Calculated properties

[HSE06] wurtzite GaN (space group P63mc), Ti on Ga's site, net spin 0 μB at charge +1 and 1 μB at charge 0 (remark: such values missed their lab check): emission bandwidth at 0 K for hole capture by a center of charge 0 = 0.51 eV
[HISS] monoclinic gallium oxide, substitutional Ag on the Ga site, gallium site having 6 oxygen neighbours, mean distance 2.00 Å, excess of spin-up over spin-down worth 1 μB at charge +1 and 2 μB at charge 0 (remark: such values missed their lab check): FWHM at 0 K of the luminescence from electron capture by a centre of charge +1 = 0.61 eV